crystal & system & theory & remark & result \\
\hline
amorphous HfO2 with 6.7 OH per nm², carrying the product of Ru(tmm)(CO)3 → Ru(tmm)(CO)2* + CO & reaction Ru(tmm)(CO)2* + H2 → Ru(tmm)(CO)2(H2) (which leaves the surface), 1.19 nm² cell & r²SCAN+rVV10 & not checked against measurements; one patch of a glass that a learned potential made; the reference surface relaxed to a lower form & saddle-point energy relative to the isolated reactants 0.57 eV; energy change of reaction from isolated reactants to adsorbed products -0.02 eV; E(separated products) − E(separated reactants) 0.67 eV; byproduct desorption energy, E$_{des}$ 0.69 eV \\
bare Ru(0001) & full inhibitor layer of imidazole (bound by imidazole → C3H3N2* + ½ H2), 1.57 nm² cell, 4.4 molecules per nm² & r²SCAN+rVV10 & this form may be reached only by further steps & largest pinhole diameter after desorption of the least strongly bound molecule 3.0 angstrom; fraction of the surface shadowed by the molecules' van der Waals spheres 0.97; diameter of the largest pinhole in the layer 0.8 angstrom; mean h$_{top}$ of the molecules, measured from the surface 3.5 angstrom \\
W(110) (clean surface) & reaction HfCl4 → HfCl3* + Cl* at a full inhibitor layer of (dimethylamino)trimethylsilane (bound by SiMe3(NMe2) → SiC5H14N* + ½ H2; 2.0 per nm²), 1.48 nm² supercell, gas pressure 10 Pa & transition-state theory on r²SCAN+rVV10 & not checked against measurements; from a constrained structure, not a true saddle; the inhibitors move aside, over an unknown barrier; the product can fall back, so it assumes a further step that takes 1 s; the rate leaves out the wait in a deeper state, so may be far too fast; the top may be a constrained point on the way into the layer; with estimated vibrations & log10(net TOF / s⁻¹) at 250 °C, without competing reactions -0.3 \\
clean TiN(100) surface & bis(ethylcyclopentadienyl)ruthenium adsorbed on a full inhibitor layer of methanesulfonic acid (bound by MeSO3H → CH3SO3* + ½ H2; 5.6 per nm²), supercell area of 1.78 nm² & r²SCAN+rVV10 & not checked against measurements & energy change on adsorption of the intact molecule (negative if bound) -0.67 eV \\
OH-terminated amorphous SiO$_2$ (4.1 OH nm⁻²) & TiI4 adsorbed on a full inhibitor layer of (dimethylamino)trimethylsilane (bound by SiMe3(NMe2) + H* → SiC3H9* + C2H7N; 2.8 per nm²), less one molecule per cell,, supercell area of 1.45 nm² & transition-state theory on HSE06-D3(BJ)//r²SCAN+rVV10 & not checked against measurements; one patch of a glass that a learned potential made; the slab has a lower form; with estimated vibrations & log10 k$_{des}$ (k$_{des}$ in s⁻¹) for desorption of the intact molecule at 250 °C 10.8; log10 k$_{des}$ (k$_{des}$ in s⁻¹) for desorption of the intact molecule at 400 °C 12.3; log10 k$_{des}$ (k$_{des}$ in s⁻¹) for desorption of the intact molecule at 550 °C 13.2 \\